Simulation summary

crystal & space group & system & theory & remark & result \\
\hline
silicon & - & Ga_Si–F_i center, charge-state-specific ground-state geometry & HSE06 hybrid DFT & - & change in formation energy at a hydrostatic volume change of -1.5% (charge 0) 157 meV; change in formation energy at a hydrostatic volume change of +1.5% (charge 0) -155 meV; change in formation energy at -2% biaxial strain in the (001) plane in the most favourable orientation (charge 0) 246 meV; change in formation energy at +2% biaxial strain in the (001) plane in the most favourable orientation (charge 0) -276 meV; change in formation energy at -1% strain under uniaxial stress along [110] in the most favourable orientation (charge 0) 21 meV; change in formation energy at +1% strain under uniaxial stress along [110] in the most favourable orientation (charge 0) -107 meV \\
elementary step CH2NCH* → CH2NC* + H* on the N-terminated (10-11) surface of ε-phase TaN & - & - & optB88-vdW//rev-vdW-DF2 & not checked against measurements & reaction energy (each species adsorbed separately) 0.18 eV \\
1,2,4-triazole adsorbed on bare β-Mo2N(001) & - & coverage 0.69 per nm², intact & r2SCAN+rVV10 & the surface is metastable, as it has a lower form & net Bader charge on the adsorbate -0.97 e; work function change on adsorption -0.09 eV \\
amorphous InGaZnO_x (In/Ga/Zn molar ratio 4/2/3) & - & O atom (bonded to 1 In, 1 Ga and 1 Zn; 3.25 Å from the defect) at an O vacancy holding one H (charge +1; as H on metal; the missing O was bonded to 3 In and 1 Zn; nearest metals In at 2.1 Å, In at 2.3 Å, Zn at 2.3 Å, In at 2.4 Å and Zn at 3.2 Å) & r2SCAN meta-GGA & not checked against measurements; a learned potential made the glass; without the cell's charged background, about 0.2 eV higher per unit of positive charge; with the core hole its sign may differ & initial-state O 1s binding-energy shift (relative to its element's mean in the defect-free film) -0.31 eV; initial-state O 1s binding-energy shift (relative to the same atom without the defect) 0.05 eV \\
two-atom system of uncharged Mg and Cr in free space & - & lowest-energy state found, zero impact parameter, as a function of c.m. collision energy & scalar-relativistic LDA & not checked against measurements & distance of closest approach (at 1 eV) 2.011 Å; distance of closest approach (at 3 eV) 1.795 Å; distance of closest approach (at 10 eV) 1.457 Å; distance of closest approach (at 30 eV) 1.166 Å; distance of closest approach (at 100 eV) 0.889 Å; distance of closest approach (at 300 eV) 0.630 Å \\
Mg substituting for In near the a-HfO2/a-In2O3 interface & - & 3.0 angstroms inside the In2O3 (amorphous) from interface 1 & TASK & one site in one model; the glass itself may hold the carrier; includes a wider rearrangement of the stack; the same calculation in HSE06 missed its lab check & transition level above valence band of amorphous In2O3 (+1/-1) 0.84 eV \\
multilayer WSe2 with 5 layers in AbA-CaC-AbA-CaC-AbA registry & - & atomic planes listed from the bottom, A/B/C for anions and a/b/c for cations & rev-vdW-DF2 & not checked against measurements & mean electrostatic potential at layer 2's atoms minus layer 1's (from the bottom) 60.7 mV; mean electrostatic potential at layer 3's atoms minus layer 2's (from the bottom) -50.0 mV; mean electrostatic potential at layer 4's atoms minus layer 3's (from the bottom) 50.0 mV; mean electrostatic potential at layer 5's atoms minus layer 4's (from the bottom) -60.7 mV \\
two-atom system of uncharged B and Na in free space & - & pair energy minus the sum of the isolated-atom energies, lowest state found & scalar-relativistic r2SCAN & not checked against measurements & interaction energy (0.25 Å apart) 885.0 eV; interaction energy (0.3 Å apart) 627.1 eV; interaction energy (0.35 Å apart) 454.8 eV; interaction energy (0.4 Å apart) 331.6 eV; interaction energy (0.45 Å apart) 243.1 eV; interaction energy (0.5 Å apart) 179.6 eV \\
clean TiN(100) & - & ordered monolayer of the thiol C4H10S (R-SH → RS* + ½ H2, R = butyl), 3.2 × 10¹⁴ molecules/cm², 2 per cell & rev-vdW-DF2 & not checked against measurements & reaction energy per molecule (from the uncoated surface and the gas, negative if favourable) -1.47 eV; reaction energy per area (from the uncoated surface and the gas, negative if favourable) -4.7 eV/nm²; work function of the uncoated surface 3.18 eV \\
an isolated pair of neutral Mn and Rb atoms & - & lowest electronic state found, relative to the separate atoms & scalar-relativistic PBE0 & not checked against measurements & interaction energy (2 Å apart) 3.335 eV; interaction energy (2.2 Å apart) 2.085 eV; interaction energy (2.4 Å apart) 1.356 eV; interaction energy (2.6 Å apart) 0.893 eV; interaction energy (2.8 Å apart) 0.603 eV; interaction energy (3 Å apart) 0.336 eV \\
the gas-phase dissociative ionization e⁻ + Ta(tBu)Cl4 → TaCl4 + tBu⁺ + 2 e⁻ & - & - & B2GP-PLYP-D3(BJ)//ωB97X-D3(BJ) & not checked against measurements & thermochemical threshold energy at 0 K 8.80 eV \\
a free-standing (100) film of 5 cation layers cut from α-PbO2-type (Pbcn) TiO2 & - & indexed on a 4.5 × 5.5 × 4.9 Å cell, bare & r2SCAN on r2SCAN+rVV10 geometries & not checked against measurements; these methods wrongly put other TiO2 phases below rutile & energy relative to the bulk rutile (P42/mnm) phase 475.2 meV per cation; energy of the crystal that it was cut from relative to the bulk rutile (P42/mnm) phase -19.5 meV per cation \\
the reaction Al(CH3)2Cl2* → Al(CH3)Cl2* + CH3* on Al/Co-terminated CoAl(110) & - & - & harmonic transition-state theory on optB88-vdW//rev-vdW-DF2 & the same calculation in rev-vdW-DF2 missed its lab check on barriers; a bond is so stretched that an adsorbate may be little more than its pieces; a pose with a barely broken bond is lower; the barrier may be too low, as DFT didn't follow the whole path; no saddle, as the path falls straight to the products & log10 of the forward rate constant in s⁻¹ (200 °C) 8.2; log10 of the forward rate constant in s⁻¹ (300 °C) 8.7; log10 of the forward rate constant in s⁻¹ (400 °C) 9.1 \\
(2×1)-reconstructed Si0.5Ge0.5(100) surface with each dimer atom terminated by one hydrogen atom & - & etch step (*Si)Ge(OH)3 + H2O(g) → *SiH + Ge(OH)4(g) (H2O breaking the last Ge-Si back bond; once the site has reacted with 2 H2O), scission of the 2.39 Å bond at the Ge with starting bonds Ge-O 1.78, 1.79, 1.80 Å and Ge-Si 2.39 Å, in-plane cell area 1.22 nm² & rev-vdW-DF2//r2SCAN+rVV10 & r2SCAN+rVV10 missed its lab check on barriers; a higher saddle may lie on the way; may include the relief of strain in an etched pit; one random arrangement of the alloy; the saddle covers only part of the step & reverse barrier (from the adsorbed products) 1.67 eV \\
an O vacancy in amorphous In-Ga-Zn oxide (In:Ga:Zn = 1:3:2) & - & 168-atom sample no. 1 & HISS + transition-state theory with r2SCAN prefactors & a learned potential made the glass; not checked against measurements; corrected for the glass's own relaxation & log10 of the defect's diffusivity in cm²/s (charge +2, at 100 °C) -26.0; log10 of the defect's diffusivity in cm²/s (charge +2, at 200 °C) -20.8; log10 of the defect's diffusivity in cm²/s (charge +2, at 300 °C) -17.4; log10 of the defect's diffusivity in cm²/s (charge +2, at 400 °C) -15.1 \\
low-density amorphous InGaZnO4 (4.75 g/cm³) & - & O atom (of a hydroxyl; neighbours Ga at 1.93 Å (which has 4 O), Zn at 2.18 Å (4 O); H at 0.975 Å; 0.98 Å from the defect) at interstitial H (charge +1; as a hydroxyl; nearest metals Ga at 2.4 Å, Zn at 2.5 Å, Zn at 2.7 Å, Zn at 2.7 Å and Zn at 3.2 Å) & r2SCAN ΔSCF & a learned potential made the glass; without the cell's charged background, about 0.2 eV higher per unit of positive charge & core-level O 1s binding-energy shift (relative to its element's mean in the defect-free film) 1.70 eV \\
B/P co-doped amorphous silica (3 B and 2 P per 14 Si, Si28B6P4O75 supercell) & - & reaction Si-O + H2O → Si-OH + H-O of one molecule with one Si-O bond, before reaction, molecule next to a 1.62 Å scissile bond chosen as representative, where the attacked silicon has 4 O ligands and the leaving oxygen binds 2 Si at 143° to the bond & r2SCAN+rVV10 & the glass is a bond-switching model & Bader charge of the attacked Si 3.27 e; Bader charge of the leaving O -1.63 e; Bader charge of the molecule's O -1.25 e; Bader charge of the transferred H 0.63 e \\
amorphous In-Ga-Zn oxide (In:Ga:Zn = 2:2:1) & - & Zn atom (bonded to 4 O at 1.82 to 2.24 Å), defect-free, quenched sample 8 & r2SCAN with semicore states & such values missed their lab check; a learned potential made the glass & quadrupole coupling C_Q of ⁶⁷Zn -47.0 MHz \\
zinc-blende ZnSe & F-43m & interstitial Fe & HSE06 hybrid DFT & a lower state may be missing; a further charge may be stable; this method missed its lab check & highest stable charge 2 e; lowest stable charge 0.00 e \\
the gas-phase reaction [Ga(OH)3]2 → 2 Ga(OH)3 & - & - & a collision-limit estimate on ωB97M(2)//PBE0-D3(BJ) & not checked against measurements & log10 of an upper bound on the high-pressure rate constant in s⁻¹ (200 °C) -1.8; log10 of an upper bound on the high-pressure rate constant in s⁻¹ (300 °C) 1.6; log10 of an upper bound on the high-pressure rate constant in s⁻¹ (400 °C) 4.0 \\
alpha-quartz silica & - & C_i defect, charge -1, C1 symmetry, local vibrational mode: the highest of 2, mainly a stretch of O-C & PBEsol at r2SCAN's lattice & its lab check passed, but had no case like this & harmonic wavenumber 1315 cm-1 \\
two-atom system of uncharged Be and Si in free space & - & pair energy minus the sum of the isolated-atom energies, lowest state found & scalar-relativistic CCSD(T) & not checked against measurements; less sure, as one determinant describes the pair poorly & interaction energy (2 Å apart) -1.092 eV \\
Ru(0001), with a quarter layer of O in hcp hollows (2×2) & - & O atom (in C7H5O2Ru; bonded to C, and to Ru of the surface; one of 2 alike) of reacted RuCpEt(CO)2 (split into C7H5O2Ru (on Ru) and C2H5 (on Ru)), coverage 0.99 per nm² & r2SCAN ΔSCF on r2SCAN+rVV10 geometries & not checked against measurements; other products may be lower & core-level O 1s binding-energy shift (relative to O bonded to C in gaseous RuCpEt(CO)2, after adding the adsorbate-free surface's work function) -2.44 eV; initial-state part of the O 1s shift (relative to O bonded to C in gaseous RuCpEt(CO)2, after adding the adsorbate-free surface's work function) 0.49 eV; final-state (screening) part of the O 1s shift (relative to O bonded to C in gaseous RuCpEt(CO)2, after adding the adsorbate-free surface's work function) -2.93 eV \\
carbon dangling bond back-bonded to three silicon atoms near the interface of Al2O3 with the (0001) face of 4H-SiC & - & 1.0 Å into the 4H-SiC from interface 2, the C face, (000-1), of 4H-SiC against Al2O3, total charge +1, reaction: C-H → bare C + H in a nearby bond & HSE06 + transition-state theory with a kT/h prefactor & one path at one site in one model; this method missed its lab check & log10 of the zero-point-corrected forward rate per second (at 125 °C) -20.9; log10 of the zero-point-corrected forward rate per second (at 400 °C) -6.8 \\
pristine NiAl(110) & - & surface Al atom (bonded to 6 Ni and 4 Al, and to O and C of the adsorbate; 0.1 Å above the adsorbate-free surface's top heavy atom) beside reacted Cr(CO)6 (split into C5CrO5 (on Al and Ni) and CO (on Ni)), θ = 1.08 nm⁻² & RPBE ΔSCF on r2SCAN+rVV10 geometries & its lab check passed, but had no case like this; other products may be lower & core-level Al 2p3/2 binding-energy shift (relative to the substrate's own line) 0.55 eV \\
transition state of the gas-phase abstraction Ru(C2H5)Cp(CO)2 + OH → Ru(C2H4)Cp(CO)2 + H2O & - & reaction path with spin multiplicity 2 & ωB97X-D3(BJ) & - & magnitude of the imaginary frequency 400 cm-1; total Hirshfeld charge on the first reactant's atoms 0.09 e; net spin population on the first reactant's atoms 0.30 \\
hydroxylated w-ZnO(0001) with a bridging OH density of 5.6 nm⁻² & - & band of the O-H stretch of OH bonded to three Zn (one mode per cell) at the reacting site after the step O-H* + SiMe3(NMe2) → O-SiMe3* + HNMe2, simulation cell of 1.1 nm² & r2SCAN+rVV10 & such values missed their lab check in r2SCAN+rVV10; the slab has an unscreened polarization field; the product may have lower forms & harmonic wavenumber 3808 cm-1; anharmonic wavenumber (Morse estimate) 3619 cm-1; harmonic wavenumber with D in place of H 2773 cm-1 \\
NbBr5 adsorbed on Si-terminated NbSi2(10-12) & - & - & optB88-vdW//rev-vdW-DF2 & the same calculation in rev-vdW-DF2 missed its lab check; some starts fell apart, so it may be short-lived & adsorption energy (negative if bound) -2.74 eV; formation energy (against Nb(s), HBr(g) and H2(g)) -6.74 eV \\
bare monoclinic HfO2(-111) & - & surface O atom (bonded to 2 Hf, and to W of the adsorbate; level with the adsorbate-free surface's top heavy atom) beside intact adsorbed WF6, coverage 0.76 per nm² & r2SCAN+rVV10 & at best metastable, as a reacted form is lower & shortest bond length O-Hf 2.14 Å; longest bond length O-Hf 2.30 Å; bond length O-W (to the adsorbate) 1.83 Å \\
gas-phase protolysis Mo(CH2CHCH2)Cp(CO)2 + N2H4 → Mo(CH2CHCH2)(NH2NH)(CO)2 + CpH & - & - & transition-state theory with Eckart tunneling on PBE0-D3(BJ)//ωB97X-D3(BJ) & the same calculation in ωB97M-V missed its lab check on rates & log10 of the rate constant in cm³ molecule⁻¹ s⁻¹ (100 °C, high-pressure limit) -33.5; log10 of the rate constant in cm³ molecule⁻¹ s⁻¹ (200 °C, high-pressure limit) -29.5; log10 of the rate constant in cm³ molecule⁻¹ s⁻¹ (300 °C, high-pressure limit) -26.9; log10 of the rate constant in cm³ molecule⁻¹ s⁻¹ (400 °C, high-pressure limit) -25.0 \\
clean Cu(111) & - & reaction Ru(dmbd)(CO)3 → Ru(CO)3* + dmbd* (Ru(dmbd)(CO)3 = tricarbonyl(2,3-dimethylbutadiene)ruthenium) at a full inhibitor layer of butylphosphonic acid (bound by BuPO3H2 → PC4H10O3* + ½ H2; 5.4 per nm²), less one molecule per cell,, supercell area of 1.48 nm² & rev-vdW-DF2//r2SCAN+rVV10 & not checked against measurements; a surface atom is drawn up, over an unknown barrier; from a constrained structure, not a true saddle; the inhibitors move aside, over an unknown barrier; the reference layer relaxed to a lower form & transition-state energy (relative to the separated reactants) 3.26 eV; activation barrier (from the adsorbed state) 3.63 eV \\
amorphous InGaZnO_x (In/Ga/Zn molar ratio 2/1/1) & - & O atom (bonded to 1 In and 3 Zn; 3.30 Å from the defect) at an O vacancy (charge +2; the missing O was bonded to 1 In, 1 Ga and 2 Zn; nearest metals Zn at 1.9 Å, Ga at 2.0 Å, In at 2.0 Å, Zn at 2.7 Å and Zn at 3.7 Å) & LAK on r2SCAN geometries & such values missed their lab check; a learned potential made the glass; includes a lasting rearrangement of the glass & quadrupole coupling C_Q of ¹⁷O 1.39 MHz \\